First-principles data

Q: What does PBEsol on rescaled r2SCAN geometries give for a H_i center in rhodium silicide (Pnma) (lowest-energy site, H referenced to gas-phase H2) (remark: not checked against measurements)?
A: The solution energy (without zero-point energy) is 0.49 eV and the solution energy (with zero-point energy from r2SCAN) is 0.52 eV.

Q: What does r2SCAN+rVV10 give for the reaction O-H* + Ru(tmm)(CO)3 → O-Ru(CO)3(tmm·H)* (Ru(tmm)(CO)3 = tricarbonyl(trimethylenemethane)ruthenium) at a full inhibitor layer of aniline (bound by aniline + OH* → C6H6N* + H2O; 3.8 per nm²), less one molecule per cell, on amorphous RuO2 film on Ru(0001) bearing 3.8 OH/nm² (model of the native oxide on Ru) (simulation cell cross-section 1.57 nm²) (remark: not checked against measurements; one patch of a glass that a learned potential made)?
A: The transition-state energy (relative to the separated reactants) is 0.52 eV, the activation barrier (from the adsorbed state) is 1.44 eV and the shift of the transition-state energy by the inhibitor (inhibited less uninhibited surface, each at its best site) is 0.61 eV.

Task: estimate the harmonic transition-state theory on optB88-vdW//rev-vdW-DF2 result for Al(CH3)Br(ads) → AlBr(ads) + CH3(ads) on mixed-terminated (Al/Sc) Al3Sc(111) (remark: the same calculation in rev-vdW-DF2 missed its lab check on barriers).
Answer: log10 of the forward rate constant in s⁻¹ (200 °C) -0.4, log10 of the forward rate constant in s⁻¹ (300 °C) 1.8, log10 of the forward rate constant in s⁻¹ (400 °C) 3.3 and log10 of the backward rate constant in s⁻¹ (300 °C, per site at unit coverages) 6.1

Q: What does one-shot HSE06 on r2SCAN+rVV10 orbitals and geometries give for a free-standing (101) film of 6 cation layers cut from tetragonal (P42/nmc) Hf0.5Zr0.5O2 (indexed on a 3.6 × 3.6 × 5.2 Å cell, Hf and Zr in alternate planes, bare, doped with 2 La for Hf and 1 O vacancy per 45 Å² cell, dopants in the outermost cation layer) (remark: the same calculation in r2SCAN+rVV10 missed its lab check; the doped film is only metastable; includes the doped film's leaving its phase with the dopants in the middle)?
A: The segregation energy from the film's middle (negative if favorable) is -0.595 eV per La.

Q: What does DFT-r2SCAN give for the Ir-Ir contact between fcc (111) faces with interfacial Cl at 3.5 at/nm² (from the lower lead upward, close-packed rows aligned, the leads mutually twinned) (remark: an idealized interface)?
A: The mean Bader charge of the interlayer's Cl atoms is -0.36 e and the shortest Cl-Ir distance is 2.37 Å.

Task: estimate the optB88-vdW//rev-vdW-DF2 result for cyclo[CCCH2CH2CH(O)CH](ads) on W(110) (remark: the same calculation in rev-vdW-DF2 missed its lab check).
Answer: formation energy (against H2O(g), CH4(g) and H2(g)) 3.41 eV

Q: What does RPBE-D3//r2SCAN+rVV10 give for SiMe2(NMe2)2 adsorbed on α-cristobalite SiO2(101) with 4.9 single silanols per nm² (coverage 0.61 per nm², intact) (remark: the same calculation in r2SCAN+rVV10 missed its lab check)?
A: The adsorption energy (negative if bound) is -0.99 eV.

Task: estimate the HSE06 ΔSCF on r2SCAN geometries result for a Ga atom (neighbours O at 1.82, 1.83, 1.84 and 1.88 Å; nearest metal Ga at 2.88 Å) in InGaZnO4 in a low-density amorphous state at 4.75 g/cm³ (defect-free quenched configuration #1) (remark: not checked against measurements; a learned potential made the glass).
Answer: core-level Ga 2p binding-energy shift (relative to its element's mean in the defect-free film) -0.30 eV

Task: estimate the RPBE result for the Ru monomer on a monolayer of Cu strained pseudomorphically to Co(0001) (remark: not checked against measurements; the added element's arrangement is assumed).
Answer: hopping diffusion barrier in the easiest direction 0.020 eV

Task: estimate the r2SCAN+rVV10 result for Pb-doped monoclinic HfO2 (P21/c) with Pb on 3.12% of cation sites and charge-compensating vacancies on 1.56% of O sites (unstressed, disorder represented by a single Hf31PbO63 quasirandom cell) (remark: not checked against measurements).
Answer: mean optical permittivity 4.67

Task: estimate the DFT-r2SCAN result for an O atom (bonded to 1 In and 2 Ga; 2.27 Å from the defect) at interstitial H (charge +1; as a hydroxyl; nearest metals Ga at 2.4 Å, Zn at 2.6 Å, Zn at 2.8 Å, Ga at 2.8 Å and In at 3.0 Å) in amorphous In-Ga-Zn oxide (In:Ga:Zn = 1:1:2) (remark: not checked against measurements; a learned potential made the glass; without the cell's charged background, about 0.2 eV higher per unit of positive charge; with the core hole its sign may differ).
Answer: initial-state O 1s binding-energy shift (relative to its element's mean in the defect-free film) -0.10 eV and initial-state O 1s binding-energy shift (relative to the same atom without the defect) 0.18 eV

Q: What does HSE06 on r2SCAN+rVV10 geometries give for wz-GaN with a cation-site La concentration of 25% (zero stress, single Ga36La12N48 SQS, lowest-energy unconstrained switching path found, 48 f.u. reversed) (remark: not checked against measurements)?
A: The switching barrier is 48.8 meV per formula unit.

Q: What does PBE0-D3(BJ)//ωB97X-D3(BJ) give for cleavage of the TiHCl2–Cl bond in gas-phase TiHCl3 (remark: not checked against measurements)?
A: The bond dissociation energy at 0 K is 4.12 eV.

Task: estimate the HSE06 on r2SCAN geometries result for an O atom (bonded to 2 In and 2 Zn; 2.79 Å from the defect) at an O vacancy holding one H (charge +1; as H on metal; the missing O was bonded to 1 In, 1 Ga and 2 Zn; nearest metals Zn at 1.8 Å, Zn at 2.1 Å, In at 2.5 Å, Ga at 2.9 Å and Zn at 3.4 Å) in amorphous oxide with a metal composition of In:Ga:Zn = 4:2:3 (remark: such values missed their lab check; a learned potential made the glass).
Answer: quadrupole coupling C_Q of ¹⁷O 3.22 MHz

Task: estimate the ωB97M-V//r2SCAN+rVV10 result for SiMe3(OMe) adsorbed on amorphous Al2O3 with 7.2 OH per nm² (undissociated, 0.90 molecules/nm²) (remark: not checked against measurements; one small patch, and a learned potential made the glass; the surface is metastable, as it has a lower form).
Answer: adsorption energy (negative if bound) -1.28 eV

Q: What does DFT-PBEsol give for La3Tl5 (Cmcm) (structure optimized with r2SCAN, axes chosen so that c > a > b)?
A: The ballistic conductance per area (across the (111) plane) is 0.245 ×10¹⁵ S/m².

Task: estimate the ωB97M-V//ωB97X-D3(BJ) result for the gas-phase dissociation HfCl3(NSi2H6)⁺ → HfCl3 + NSi2H6⁺ (rearranged) (remark: not checked against measurements).
Answer: dissociation energy at 0 K 1.23 eV

Q: What does HSE06 on r2SCAN geometries give for an O atom (bonded to 1 In and 3 Zn at 1.91 to 2.22 Å) in amorphous In-Ga-Zn oxide (In:Ga:Zn = 2:1:2) (defect-free, quenched sample 1) (remark: such values missed their lab check; a learned potential made the glass)?
A: The quadrupole coupling C_Q of ¹⁷O is 1.88 MHz.

Q: What does HSEsol give for a Pb_Hf center in monoclinic hafnium oxide (P21/c) (most stable geometry for each charge state) (remark: not checked against measurements)?
A: The relaxation volume (charge 0) is 3.9 Å³, the slope of the formation energy with tensile biaxial strain in the (001) plane (charge 0) is -61 meV/% and the slope of the formation energy with tensile strain under uniaxial stress along [100] (charge 0) is -18 meV/%.

Q: What does transition-state theory on ωB97M(2)//PBE0-D3(BJ) give for the gas-phase reaction SiH3Cl + H2O → SiH3(OH) + HCl (remark: not checked against measurements; the barrier from the reactants' complex may be much higher)?
A: The log10 of the rate per molecule in s⁻¹ under 100 Pa of the co-reactant (200 °C) is -6.8, the log10 of the rate per molecule in s⁻¹ under 100 Pa of the co-reactant (300 °C) is -5.0 and the log10 of the rate per molecule in s⁻¹ under 100 Pa of the co-reactant (400 °C) is -3.8.

Q: What does optB86b-vdW on r2SCAN geometries give for a Ni_Mo center in molybdenum disilicide (I4/mmm) (remark: not checked against measurements; may not be converged with the cell's size)?
A: The solution energy (against bulk Ni and bulk Mo) is 2.07 eV.

Task: estimate the DFT-r2SCAN result for an O atom (bonded to 3 In and 1 Zn; 3.18 Å from the defect) at interstitial H (charge -1; as H on metal; nearest metals Zn at 1.6 Å, Zn at 1.9 Å, Zn at 2.1 Å, Zn at 2.3 Å and Zn at 3.0 Å) in amorphous oxide with a metal composition of In:Ga:Zn = 2:1:3 (remark: such values missed their lab check; a learned potential made the glass; usually not the lowest form at this charge).
Answer: quadrupole coupling C_Q of ¹⁷O 3.28 MHz and field-gradient asymmetry η 0.35

Q: What does transition-state theory on ωB97M(2)//PBE0-D3(BJ) give for the gas-phase reaction InMe2(vinyl) → InHMe2 + C2H2 (remark: not checked against measurements)?
A: The log10 of the high-pressure rate constant in s⁻¹ (200 °C) is -11.1, the log10 of the high-pressure rate constant in s⁻¹ (300 °C) is -6.8 and the log10 of the high-pressure rate constant in s⁻¹ (400 °C) is -3.8.

Q: What does HSE06 ΔSCF on r2SCAN geometries give for a Zn atom (neighbours O at 1.96, 2.04, 2.07, 2.07 and 2.39 Å; nearest metal In at 2.97 Å; 2.18 Å from the defect) at interstitial H (charge +1; as a hydroxyl; nearest metals Zn at 2.2 Å, In at 2.5 Å, In at 2.6 Å, In at 2.7 Å and In at 2.9 Å) in amorphous oxide with a metal composition of In:Ga:Zn = 10:1:1 (remark: not checked against measurements; a learned potential made the glass; without the cell's charged background, about 0.2 eV higher per unit of positive charge)?
A: The core-level Zn 2p binding-energy shift (relative to its element's mean in the defect-free film) is 0.14 eV.

Q: What does scalar-relativistic ωB97M-V give for an isolated neutral Sc–As atom pair (lowest state found, head-on (180° c.m. scattering), c.m. energies) (remark: not checked against measurements)?
A: The distance of closest approach (at 1000 eV) is 0.533 Å and the distance of closest approach (at 3000 eV) is 0.368 Å.

Q: What does r2SCAN ΔSCF give for an In atom (neighbours O at 2.05, 2.10, 2.11, 2.16, 2.25 and 2.36 Å; nearest metal Ga at 3.00 Å) in amorphous In-Ga oxide (In:Ga = 1:5) (defect-free, quenched sample 1) (remark: not checked against measurements; a learned potential made the glass)?
A: The core-level In 3d binding-energy shift (relative to its element's mean in the defect-free film) is -0.38 eV.

Task: estimate the ωB97X-D3(BJ) result for the product-side complex on the gas-phase ligand-exchange pathway from ZrF4 + Al(CH3)2Cl to ZrClF3 + Al(CH3)2F (spin singlet).
Answer: Zr-F distance (bond that the reaction breaks) 2.13 Å, Zr-F Mayer bond order (bond that the reaction breaks) 0.41, Al-Cl distance (bond that the reaction breaks) 4.39 Å, Al-Cl Mayer bond order (bond that the reaction breaks) 0.00, Zr-Cl distance (bond that the reaction forms) 2.33 Å and Zr-Cl Mayer bond order (bond that the reaction forms) 1.10

Q: What does DD-r2SCAN give for the H_i-H_i associate in ordered Hf0.5Zr0.5O2 (Pc) (atomically ordered alloy, global-minimum geometry for each charge state q) (remark: not checked against measurements)?
A: The relaxation volume (charge -2, Fermi level at the valence band top) is 6.1 Å³, the relaxation volume (charge -2, Fermi level at the conduction band bottom) is 1.8 Å³, the slope of the formation energy with tensile biaxial strain in the (001) plane (charge -2, Fermi level at the valence band top) is -17 meV/% and the slope of the formation energy with tensile strain under uniaxial stress along [100] (charge -2, Fermi level at the valence band top) is 86 meV/%.

Q: What does rev-vdW-DF2 give for cyclo[CH2CH2CH2CH2CH2](ads) → cyclo[CH2CH2CH2CH2CH](ads) + H(ads) over Si-terminated NbSi2 (10-12)?
A: The C-H distance in the transition state (breaking bond) is 1.85 Å, the magnitude of the transition state's imaginary frequency (rigid slab) is 260 cm-1, the net Bader charge on the adsorbate in the transition state is -0.68 e and the zero-point correction to the forward barrier is -0.15 eV.

Q: What does HSE06 ΔSCF on r2SCAN+rVV10 geometries give for a Si atom (in C5H13O2Si; bonded to 2 O and C, and to Si of the surface) of the adsorbed product of the step Si-H* + Si(nPr)(OMe)3 → Si-Si(nPr)(OMe)2* + MeOH on Si(100)-(2×1), with one H on each dimer atom (coverage 0.85 per nm²) (remark: not checked against measurements; the product may have lower forms)?
A: The core-level Si 2p3/2 binding-energy shift (relative to Si bonded to 3 O and C in gaseous Si(nPr)(OMe)3) is -1.63 eV.

Q: What does CCSD(T)//ωB97X-D3(BJ) give for dissociative electron capture by gaseous AuBr3 to give AuBr2⁻ and atomic bromine (remark: not checked against measurements)?
A: The thermochemical threshold energy at 0 K is -3.50 eV.

Task: estimate the r2SCAN-D4//ωB97X-D3(BJ) result for gaseous HfCl4(py) (name: tetrachloro(pyridine)hafnium) (remark: not checked against measurements).
Answer: vertical ionization energy 9.64 eV, adiabatic ionization energy 9.28 eV, vertical electron affinity 1.11 eV, adiabatic electron affinity 1.61 eV and anion vertical detachment energy 2.27 eV